rev-vdW-DF2 run on reaction Al(C2H5)3* → Al(C2H5)2* + C2H5* on Al-terminated γ-TiAl(110) precovered with 17.5 Al per nm², 1.37 nm² cell (remark: this method missed its lab check on clean surfaces' barriers; no saddle was found on the path) finished: energy barrier of the proposed pathway from the adsorbed reactant = 0.07 eV, highest energy on the proposed pathway, relative to the vapour-phase reactant = -1.02 eV, E_max(covered) − E_max(clean) along the proposed path, each referenced to the gas = 0.11 eV
r2SCAN+rVV10//rev-vdW-DF2 run on SiH3SiH2SiH2* decomposition to SiH2SiH2* and SiH3* over the Si-terminated (210) facet of HfSi (lattice parameters ordered b < c < a) (remark: the same calculation in rev-vdW-DF2 missed its lab check; an adsorbate has partly split; no saddle was found on the path) finished: energy barrier of the proposed pathway from the adsorbed reactant = 0.37 eV
RPBE//rev-vdW-DF2 run on splitting of surface-bound Ta(NH2)(HF)F4 into surface-bound Ta(NH2)F4 and HF on the nitrogen-terminated (10-11) face of the epsilon phase of TaN (remark: freeing the products takes more than this barrier; no saddle was found on the path; a reactant or product has no intact minimum; the top lies below the separated reactants or products) finished: energy barrier of the proposed pathway from the adsorbed reactant = -0.16 eV
optB88-vdW//rev-vdW-DF2 run on reaction IrCl(CO)3* → IrCl(CO)2* + CO* on Si-terminated IrSi(011) (axes b < a < c) precovered with 7.6 I per nm², 1.57 nm² cell (remark: the same calculation in rev-vdW-DF2 missed its lab check on clean surfaces' barriers; no saddle was found on the path) finished: energy barrier of the proposed pathway from the adsorbed reactant = 0.70 eV, highest energy on the proposed pathway, relative to the vapour-phase reactant = -0.05 eV
RPBE//rev-vdW-DF2 run on elementary step MoOCl4* → MoOCl3* + Cl* on the Si-terminated (110) surface of Mo3Si at a preadsorbed Si coverage of 8.9 nm⁻², 1.35 nm² cell (remark: an adsorbed state may be short-lived; it may split as it lands; no saddle, as the path falls straight to the products; the top lies below the separated reactants or products) finished: energy barrier of the proposed pathway from the adsorbed reactant = -0.71 eV
r2SCAN+rVV10//rev-vdW-DF2 run on reaction Cu(cyclo[CCHCHCHCH])(P(CH3)3)* → Cu(P(CH3)3)* + cyclo[CCHCHCHCH]* on Al-terminated θ-CuAl2(001) (remark: the same calculation in rev-vdW-DF2 missed its lab check; no saddle, as the path falls straight to the products; the top lies below the separated reactants or products) finished: energy barrier of the proposed pathway from the adsorbed reactant = -0.08 eV
RPBE//rev-vdW-DF2 run on MoOF4(ads) → MoOF3(ads) + F(ads) on the Mo(321) surface (remark: it probably has a faster way to split; no saddle, as the path falls straight to the products; further bonds break past the saddle) finished: energy barrier of the proposed pathway from the adsorbed reactant = 0.10 eV, highest energy on the proposed pathway, relative to the vapour-phase reactant = -2.64 eV
optB88-vdW//rev-vdW-DF2 run on SiH2(ads) → SiH(ads) + H(ads) on the Ir(100) surface (remark: the same calculation in rev-vdW-DF2 missed its lab check; no saddle was found on the path) finished: energy barrier of the proposed pathway from the adsorbed reactant = 0.00 eV
r2SCAN+rVV10//rev-vdW-DF2 run on reaction Ni(iPr-dad)2* → Ni(iPr-dad)* + iPr-dad* on Al/Ni-terminated NiAl(110) precovered with 12.2 Al per nm², 1.64 nm² cell, iPr-dad: 1,4-diisopropyl-1,4-diazabutadiene (remark: the same calculation in rev-vdW-DF2 missed its lab check on clean surfaces' barriers; the barrier may be too high, as the path starts above the reactants' lowest state; no saddle was found on the path) finished: energy barrier of the proposed pathway from the adsorbed reactant = 1.33 eV, highest energy on the proposed pathway, relative to the vapour-phase reactant = 0.08 eV
r2SCAN+rVV10//rev-vdW-DF2 run on surface reaction AlBrI3* → AlBrI2* + I* on aluminum-terminated D023-ZrAl3(110) (remark: the same calculation in rev-vdW-DF2 missed its lab check; no saddle, as the path falls straight to the products) finished: energy barrier of the proposed pathway from the adsorbed reactant = 0.22 eV
RPBE//rev-vdW-DF2 run on the reaction Co(CO)3(NO)* → Co(CO)2(NO)* + CO* on Co/Si-terminated CoSi(100) precovered with 12.8 H per nm², 1.17 nm² cell (remark: the layer rearranges into a higher form than its reference, and a lower one may exist; an adsorbed state may be short-lived; it may split as it lands; the barrier may be far too high, as the top wasn't joined to the reactant; no saddle, as the path falls straight to the products; the reactant is unbound in this method, so this means little) finished: energy barrier of the proposed pathway from the adsorbed reactant = 0.23 eV
rev-vdW-DF2 run on surface reaction Al(C2H5)3I_ads → Al(C2H5)2I_ads + C2H5_ads at the Al/Sc-terminated (111) surface of Al3Sc (remark: this method missed its lab check; the barrier may be far too high, as the top wasn't joined to the reactant; no saddle, as the path falls straight to the products) finished: energy barrier of the proposed pathway from the adsorbed reactant = 0.47 eV
RPBE//rev-vdW-DF2 run on the reaction SiCl3N(CH3)2* → SiCl2N(CH3)2* + Cl* on Mo/Si-terminated tetragonal MoSi2(110) (remark: no saddle was found on the path; the reactant is unbound in this method, so this means little) finished: energy barrier of the proposed pathway from the adsorbed reactant = 0.00 eV
optB88-vdW//rev-vdW-DF2 run on the reaction SiH3Cl* → SiH3* + Cl* on Ni-terminated δ-Ni2Si(100) (axes b < a < c) precovered with 5.7 CO per nm², 1.05 nm² cell (remark: the same calculation in rev-vdW-DF2 missed its lab check on clean surfaces' barriers; the layer rearranges into a higher form than its reference, and a lower one may exist; it may split as it lands; the barrier may be too high, as the path starts above the reactants' lowest state; no saddle was found on the path) finished: energy barrier of the proposed pathway from the adsorbed reactant = 0.88 eV
rev-vdW-DF2 run on splitting of surface-bound SiHCl3 into surface-bound SiCl3 and H on the Ni/Si-terminated (111) face of NiSi already carrying 7.8 adsorbed nickel atoms per square nanometer, 1.16 nm² cell (remark: this method missed its lab check on clean surfaces' barriers; an adsorbed state may be short-lived; it may split as it lands; no saddle, as the path falls straight to the products) finished: energy barrier of the proposed pathway from the adsorbed reactant = 0.11 eV